First-principles data

Task: estimate the DFT-LDA result for RuIr3Ga4 (Im-3m).
Answer: mean atomic volume 13 Å^3/atom

Task: estimate the DFT (PBEsol) result for Rh3In (I4/mmm).
Answer: phonon-limited in-plane resistivity ρ_ab at room temperature 48.34 uOhm cm, phonon-limited electrical resistivity ρ_c at room temperature 55.66 uOhm cm, electron-phonon coupling strength λ 0.331 and mean free path of electrons at room temperature 5.883 nm

Q: What does DFT (PBEsol) give for CoNiGeSi3 (R3m)?
A: The mean atomic volume is 13 Å^3/atom.

Task: estimate the DFT (PBEsol) result for HfZrVN2 (R3m).
Answer: c33 406.3 GPa, c44 116.7 GPa, orientationally averaged unscreened plasma frequency 4.194 eV, free-carrier plasma energy in the ab plane 3.437 eV, c-axis unscreened plasma energy 5.398 eV and ρ_0λ averaged over transport directions 13.37 10⁻¹⁶ Ω m²

Q: What does r²SCAN+D3(BJ) give for InAl2Te3 (C2/m)?
A: The mean atomic volume is 33 Å^3/atom.

Q: What does TM give for CsCO3 (R-3c)?
A: The mean atomic volume is 23 Å^3/atom.

Task: estimate the r2SCAN meta-GGA result for BaSrPdAg (Amm2) (-1% (001) biaxial strain).
Answer: electronic DOS in a window of about ±0.2 eV centered on the Fermi energy 0.482 states/eV per atom, average Fermi velocity 5.269 10⁵ m/s, total energy per atom referenced to zero strain 1.066 meV atom⁻¹ and mean in-plane normal stress in the tension-positive convention -0.537 GPa

Task: estimate the r²SCAN+SOC result for Si5C2Ge3 (R3m) (at 2 GPa).
Answer: electronic DOS in a window of about ±0.2 eV centered on the Fermi energy 0.114 states/eV per atom

Task: estimate the DFT (PBEsol) result for InAgSn8 (C222) (lattice parameters set to AgAuSn8 values).
Answer: average nearest-neighbor distance 2.855 angstrom and In-site bond length averaged over the 8 nearest neighbours 3.011 angstrom

Q: What does r2SCAN meta-GGA give for Mo2RuRh3Si2 (I4mm) (uniaxial [110] strain of -2.4%)?
A: The theoretical E_g is 0.0 eV.

Q: What does HSE06 hybrid DFT give for LaZrBi (P4/nmm)?
A: The theoretical E_g is 0.0 eV.

Task: estimate the HSE06 hybrid DFT result for CaZnGe (P63/mmc).
Answer: E_f -0.6 eV per atom

Task: estimate the r2SCAN meta-GGA result for CsRbS2 (Pmc21).
Answer: theoretical min. direct gap 2.217 eV

Q: What does r2SCAN meta-GGA give for ScLaPt2Al2 (P-3m1)?
A: The mean atomic volume is 20 Å^3/atom.

Q: What does HSE06 hybrid DFT give for IrRhAgGa (F-43m) (remark: without LO-TO splitting)?
A: The highest phonon wavenumber at q = 0 (without LO–TO splitting) is 222 cm-1.

Q: What does WC give for CsLiZnSe2 (I-4m2)?
A: The E_f is -1.1 eV per atom.

Q: What does DFT (PBEsol) give for Sc2InAlN4 (R-3m) (remark: without LO-TO splitting)?
A: The highest phonon wavenumber at q = 0 (without LO–TO splitting) is 672 cm-1.

Task: estimate the MACE-MPA-0+D3(BJ) (machine-learned potential) result for PtZr2S3Se3 (P3m1).
Answer: isotropic shear modulus μ (Hill approximation) 24.56 GPa, isotropic Young's modulus in the Voigt–Reuss–Hill (VRH) scheme 62.43 GPa, c11 137.1 GPa, c12 37.33 GPa, c13 21.20 GPa and c33 43.61 GPa

Q: What does r²SCAN+rVV10 give for Co2Al3 (P-3m1)?
A: The electronic DOS in a window of about ±0.2 eV centered on the Fermi energy is 0.752 states/eV per atom.

Task: estimate the WC result for TiNb2AlC2 (P3m1) (remark: doubtful: it includes the strain energy of another functional's geometry).
Answer: E_f -0.7 eV per atom

Q: What does DFT (PBEsol) give for CuTiSn (P6_3mc)?
A: The phonon-limited in-plane resistivity ρ_ab at room temperature is 104.0 uOhm cm, the phonon-limited electrical resistivity ρ_c at room temperature is 21.42 uOhm cm, the electron-phonon coupling strength λ is 0.257 and the mean free path of electrons at room temperature is 5.704 nm.

Q: What does r²SCAN+rVV10 give for ScSO (Cmce)?
A: The harmonic average of the effective mass of holes over crystal directions is 0.468 m_0.

Task: estimate the HSE06 hybrid DFT result for Cu3Ni (P63/mmc).
Answer: electronic DOS in a window of about ±0.2 eV centered on the Fermi energy 0.293 states/eV per atom

Task: estimate the r2SCAN meta-GGA result for Co3Ir (P-6m2).
Answer: a-axis length 2.603 angstrom, D_calc 12.84 g/cm³, average nearest-neighbor distance 2.490 angstrom and average distance between Ir and its 12 nearest neighbours 2.604 angstrom

Task: estimate the HSE06 hybrid DFT result for Cs5K3S2Se2 (Cm).
Answer: theoretical E_g 2.8 eV

Q: What does DFT-LDA give for Mg2Cd2Se2TeS (P1)?
A: The mean atomic volume is 27 Å^3/atom.

Task: estimate the HSE06 hybrid DFT result for CaB2TiO6 (R-3c) (lattice parameters set to CaB2HfO6 values).
Answer: theoretical min. direct gap 4.816 eV

Task: estimate the HISS result for Cu2ZnGeTe4 (I-42m) (uniaxial [100] strain of -0.75%).
Answer: theoretical E_g 0.8 eV

Q: What does DFT (PBEsol) give for L21 ZrCu2In (external pressure of 4 GPa)?
A: The c44 is 87.37 GPa, the Voigt-Reuss-Hill Poisson ratio ν_VRH is 0.321, the polycrystalline longitudinal sound velocity is 5.117 km/s, the polycrystalline shear wave velocity is 2.629 km/s and the θ_D from elastic constants is 351.4 K.

Q: What does DFT (PBEsol) give for Mg3CdHg2S6 (C2/m)?
A: The a-axis length is 6.817 angstrom, the unit-cell parameter b is 11.80 angstrom, the lattice constant c is 7.466 angstrom, the D_calc is 4.518 g/cm³, the average nearest-neighbor distance is 2.375 angstrom and the angle between the a and c axes of the conventional cell is 107.6 degrees.

Task: estimate the optB86b-vdW result for Hf2Mn3Fe (R-3m) (uniaxial [0001] strain of +1%).
Answer: total magnetic moment per atom 0.5 μB per atom

Task: estimate the r2SCAN meta-GGA result for GeSi6C (R3m) (at 5 GPa).
Answer: theoretical E_g 0.0 eV